Calculated properties

compound & space group & case & theory & remark & result \\
\hline
Rh thermal ALD process CpRh(CO)2/NH3 on Rh(211) & - & doses: 10 Pa for 2 s then 100 Pa for 10 s, with 5 s purges & a mean-field microkinetic model on r²SCAN+rVV10//rev-vdW-DF2 (worse than guessing on published processes) & this model missed its lab check; every site acts as a step edge in the model; the precursor already loosens a ligand as it lands; the model has no sink for the precursor's carbon, so any that stays limits growth; the slab's lower magnetic state isn't used; no growth of Rh, with solid C favoured; that may be false, as this functional puts deposition too far uphill & net Rh gain per ALD cycle at a substrate temperature of 100 °C 0.00 atoms/nm² \\
interstitial Hf in amorphous HfO2 & - & +4 charge state, average over supercells & r²SCAN & a learned potential made the glass & Bader charge of Hf at the start of migration 2.70 e; M_tot (initial state of migration) 0.0 μB; Hf nearest-neighbor distance before migration 2.01 angstrom; deformation energy of the glass, initial site of the hop 7.53 eV \\
O substituting for N at the Σ13 (510)[001] symmetric tilt grain boundary in rock-salt TiN & - & N substitutional site, 3.3 Å off the boundary plane, 1 solute/0.91 nm² & r²SCAN & not checked against measurements & solute binding energy relative to a substitutional site in bulk TiN, negative if bound -0.07 eV \\
amorphous multicomponent oxide with In, Ga and Zn cations in a mole ratio of 2:1:1 & - & O atom (bonded to 2 Ga and 1 Zn; to 2 Ga and 2 Zn without the defect; 3.10 Å from the defect) at interstitial H (charge -1; as H on metal; nearest metals In at 1.8 Å, Ga at 1.9 Å, Ga at 2.7 Å, Ga at 3.2 Å and In at 3.2 Å) & LAK on r²SCAN geometries & such values missed their lab check; a learned potential made the glass; the structure isn't a minimum in HSE06; usually not the lowest form at this charge; includes a lasting rearrangement of the glass & ¹⁷O quadrupole coupling constant (C_Q) 4.72 MHz \\
a bilayer of HfSSe (Se-Hf-S from the bottom) on GaSe in AbbA BcA stacking & - & sites lettered from the bottom, anions in capitals, strained to a common lattice & rev-vdW-DF2 & not checked against measurements & valence-band maximum (VBM) vs. vacuum above the slab -5.920 eV; conduction band edge Ec relative to the vacuum level on the upper side -5.143 eV \\
the aqueous oxidation of the Si-Ge bond of Si(OH)3-Ge(SiH3)3 (a cluster model of SiGe) by HO2⁻ & - & 3 further explicit waters, etchant at 1 mol/L, multistep oxidation & ωB97M-V/SMD//B3LYP-D4 & this method missed its lab check; the change with temperature is unreliable; another path, with a much lower barrier, may be taken instead; ωB97M-V's barriers for Ge and SiGe are far above those from measured etch rates & Gibbs free energy barrier at 80 °C (largest rise from the reactants or any preceding minimum) 47.6 kJ mol⁻¹; log10 of the Eyring rate constant per bond (s⁻¹) at 80 °C and 1 M etchant 5.8 \\
SiHI3 adsorbed on Mo/Si-terminated tetragonal MoSi2(110) & - & - & rev-vdW-DF2 & this method missed its lab check; some starts fell apart, so it may be short-lived & adsorbate binding energy (negative = attractive) -3.08 eV; formation energy relative to HI(g), SiH4(g) and H2(g) -5.09 eV \\
TS1 structure for attack of H3PO4 on Si(OSiH3)F2-OSiH3 (a molecular model of SiO2) leading to Si–O cleavage in water & - & no further explicit waters, etchant at 1 mol/L, associative path; at this point: Si-O forms & B3LYP-D4/C-PCM & - & Si(central)–O(leaving) bond length 1.640 angstrom; imag. freq. (abs. value) 114 cm⁻¹; r(Si–O, forming) 2.236 angstrom; ∠(forming bond, bond to LG) 85 degrees \\
4H-silicon carbide & - & silicon-site tantalum, 4H polytype, charge -1, spin 1, on the quasi-cubic site of Si, about C3v symmetry, nucleus: Si with 4 C at 1.86 to 1.91 Å, 3.31 Å from the atom with the most spin, mean of 3 alike & HSE & - & N↑ − N↓ in the atom's Voronoi cell 0.020 electrons; integrated s spin density inside the atomic PAW sphere 0.005 electrons; atomic p spin population ρp (PAW sphere) 0.005 electrons; d-projected spin magnetization within the atom's PAW sphere 0.002 electrons \\
InAlP2 in space group P-4m2 doped to 6.8×10²⁰ cm⁻³ with Ge on the P sublattice (3.12% of sites) & - & ordered alloy phase, periodic dopants in the neutral charge state, undoped r2SCAN lattice vectors, spin-orbit effects omitted & r²SCAN & not checked against measurements & CBM shift upon doping, with host-core alignment 0.022 eV; unfolded weight at the conduction band edge Ec 99 %; Ge character of the CBM 0.9 %; conduction band edge spin splitting (minority minus majority) 0.011 eV \\
β-Si3N4(0001) with 6.0 NH2/nm² and 6.0 NH/nm² & - & band of the Mo-N stretch of N bonded to Mo and Si (mixed with the Si-N stretch of N bonded to Mo and Si; twist of NH2 bonded to two Si; one mode per cell) at the reacting site after the step N-H* + MoF6 → N-MoF5* + HF, 1.5 nm² surface cell & r²SCAN+rVV10 & not checked against measurements; other bonds also changed, which the equation doesn't show; the product may have lower forms & IIR per cell (E ⊥ surface) 200 km/mol \\
WSSe bilayer (SeWS/SWSe from the bottom) at the half-way registry between AbA BcB and AbA CaC & - & at 2 GPa vertical pressure, sites listed from the bottom up, capitals for anions & optB86b-vdW & not checked against measurements; sensitive to the choice of valence shells & generalized stacking fault energy (enthalpy) relative to AbA BcB 28.06 meV per unit cell; interlayer spacing d (between the facing atomic planes) 2.930 angstrom \\
Pca2₁ HfO2 with 6.25% Er on cation sites, compensated by vacancies on 1.56% of O sites & - & 0% biaxially strained (001) film, disorder represented by a single Hf30Er2O63 SQS, concerted polarization flip via Pbcm as the oxygens pass between cations from one side of their plane to the other & HSE06 on r²SCAN+rVV10 geometries & not checked against measurements & activation barrier for ferroelectric switching 194.6 meV per formula unit \\
rutile SnO2 & P42/mnm & Al on Sn's site next to Sb on Sn's site, charge +1, spin 1/2, about C1 symmetry, nucleus: O with 1 Al at 2.12 Å and 2 Sn at 2.22 Å, with the most spin & r²SCAN on HSE06 geometries & in a test radical the isotropic part was over 25% off the all-electron value & ¹⁷O isotropic hyperfine coupling constant -84.3 MHz; A_dip(¹⁷O) (A∥ = A_iso + 2A_dip) -105 MHz \\
HfSiO4 & I41/amd & P on Si's site next to Ti on Hf's site, charge -2, spin 1/2, about C1 symmetry, nucleus: O with 1 Si at 1.62 Å, 1 Ti at 2.11 Å and 1 Hf at 2.21 Å, 2.11 Å from the atom with the most spin & PBEsol on HSE06 geometries & the sign means little, as η is near 1 & ¹⁷O nuclear quadrupole coupling e²Qq/h 2.50 MHz \\
amorphous oxide of In and Ga in the atomic ratio 1:1 & - & O atom (bonded to 2 In and 1 Ga at 1.83 to 2.21 Å), defect-free, melt-quenched sample 8 & r²SCAN with semicore states & such values missed their lab check; a learned potential made the glass & ¹⁷O quadrupole coupling constant (C_Q) 4.48 MHz \\
surface reaction AlH(CH3)2(ads) → Al(CH3)2(ads) + H(ads) on Al/Ni-terminated NiAl(110) initially covered with CH3 at 5.3 per nm² & - & supercell area of 0.94 nm² & r²SCAN+rVV10//rev-vdW-DF2 & the same calculation in rev-vdW-DF2 missed its lab check on clean surfaces' barriers & reaction barrier measured from the adsorbed reactant 0.26 eV; reverse activation energy relative to the separately adsorbed products 0.31 eV; transition-state level on the energy profile, with the gas-phase reactant as zero -2.01 eV; TS energy shift, covered minus clean surface, gas-referenced 0.03 eV \\
hexagonal gallium nitride & - & gallium-site zinc paired with gallium-site cadmium, q = 0, S = 1, approximate C1 symmetry & PBEsol on HSE06 geometries & - & net unpaired spin on all cadmium atoms combined 0.07 electrons; net unpaired spin on all gallium atoms combined 0.02 electrons; net unpaired spin on all nitrogen atoms combined 1.87 electrons; net unpaired spin on all zinc atoms combined 0.05 electrons \\
anatase TiO2(001) ALD starting surface with 4.7 terminal hydroxyls (OH) per nm² & - & reaction O-H* + O-Ti(OMe)3* → (O)2Ti(OMe)2* + MeOH (later ligand exchange; following O-H* + Ti(OMe)4 → O-Ti(OMe)3* + MeOH; the grafted Ti is bonded to one O and one OH of the surface), 1.28 nm² supercell & ωB97M-V//r²SCAN+rVV10 & not checked against measurements; may be largely strain & reaction energy ΔE before by-product desorption, products adsorbed 0.74 eV \\
ZrB2 (zirconium diboride) & P6/mmm & vacancy-mediated migration of antimony, substituting for Zr, as a complex with a vacant Zr site & RPBE on r²SCAN geometries & not checked against measurements; may not be converged with the cell's size & vacancy–solute binding energy, positive for attraction 0.60 eV \\
AlN(10-10) slab with a single H adsorbed on every top-layer N and a single OH on every top-layer Al & - & band of the bend of NH bonded to three Al (the higher in wavenumber of 2 such; one mode per cell) at the reacting site after the step O-H* + HfCl4 → O-HfCl3* + HCl, 0.9 nm² surface cell & HSE06-D3(BJ) & not checked against measurements; this method's intensities are noisy here, and weak ones by twofold or more; the product may have lower forms & IIR per cell (E ⊥ surface) 0.0 km/mol \\
hydroxylated (-111) face of monoclinic-phase ZrO2 bearing 4.5 bridging OH groups per square nanometer & - & adsorbed product of the step O-H* + SiH2Cl2 → O-SiH2Cl* + HCl, adsorbed at an areal density of 0.75/nm² & r²SCAN on r²SCAN+rVV10 geometries & the product may have lower forms & change in the vacuum energy level from the adsorbate-free to the adsorbate-covered surface 0.54 eV \\
diffusion of the pair of substitutional Cu and a vacancy on Al sites along the Σ11 (113)[1-10] symmetric tilt grain boundary in L12 Al3Sc & - & - & RPBE & not checked against measurements & E_segr vs the same defect in bulk Al3Sc (<0 = bound) 0.17 eV \\
gaseous SiF2ClI & - & name: chlorodifluoroiodosilane & binary-encounter-Bethe (BEB) theory on G0W0 levels//ωB97X-D3(BJ) & this method missed its lab check & maximum of the total ionization cross section σ_ion(E) for electron collisions 12.4 Å² \\
reaction NH3* + F* -> NH2* + HF* on silicon-terminated ZrSi2(021) (axis order c < a < b) & - & - & r²SCAN+rVV10//rev-vdW-DF2 & not checked against measurements & reaction energy for separately adsorbed reactants and products 0.54 eV \\
otherwise hydrogen-covered silicon (111) face & - & band of the Si-H stretch of SiH bonded to two Cl and Si (one mode per cell) at the reacting site after the step SiHCl3(g) → SiHCl2* + Cl* (at two neighbouring top atoms (bare Si and bare Si)), 1.2 nm² surface cell & GGA-PBEsol & not checked against measurements; the product may have lower forms & IIR per cell (E ⊥ surface) 1.2 km/mol \\
splitting of AlH(CH3)2* into AlH(CH3)* and CH3* on the aluminum-terminated (100) face of RuAl already carrying 22.3 adsorbed ruthenium atoms per square nanometer & - & supercell area of 1.07 nm² & r²SCAN+rVV10//rev-vdW-DF2 & the same calculation in rev-vdW-DF2 missed its lab check on clean surfaces' barriers; the layer has a lower arrangement that the search missed; the program warned about an electronic state; the layer is metastable; further bonds break past the saddle & TS energy shift, covered minus clean surface, gas-referenced -2.99 eV \\
O vacancy with added F near the HfO2/Si(001) interface & - & in amorphous HfO2, 6.5 Å from interface 1, where the upper (001) face of Si meets HfO2 & HISS & one site in one model; shallow levels aren't counted & most stable charge state over the full Si bandgap 1 e \\
amorphous phase of InGaZnO4 & - & reaction Zn-O + H2 → Zn-H + H-O of one molecule with one Zn-O bond, one typical scissile bond of 2.06 Å, first coordination shell of the attacked Zn: 5 O, of the leaving O: 2 Zn, 2 In at 84°, 115° and 138° from the bond & r²SCAN on r²SCAN+rVV10 geometries & the same calculation in r2SCAN+rVV10 missed its lab check on reaction energies; a learned potential made the glass; other bonds change too; the search is unsure in glasses with a metal; reducing the cations instead may be far more favourable & energy of reaction from the separated gas molecule and glass, negative when energetically favored 1.22 eV \\
AlSb & F-43m & N on Sb's site & DD-RSH-CAM & unreliable, as a larger cell changes the relaxation energy greatly & Franck-Condon shift dFC for capture of a hole by a center of charge -1 0.07 eV \\
reaction Pt(MeCp)(CH3)3* + O* → Pt(cyclo[C(CH2)CHCHCHCH])(CH3)3* + OH* on Pt(111) & - & - & r²SCAN+rVV10//rev-vdW-DF2 & the same calculation in rev-vdW-DF2 missed its lab check & E_act vs. separately adsorbed reactants 0.76 eV \\
m-hafnium oxide & - & hafnium-site osmium, charge +2, spin 1, about C1 symmetry, nucleus: Os with 7 O at 1.88 to 2.09 Å, part of the defect and with the most spin & HSE & transition-metal guests' couplings missed their lab check; much of the isotropic part may be the PAW potential's error; the PAW potential made test molecules' isotropic parts too large; the orbital term is left out, and may be large; the isotropic part lacks core polarization; in a test radical the isotropic part was over 25% off the all-electron value & isotropic hyperfine interaction constant for the osmium-189 nucleus -309 MHz \\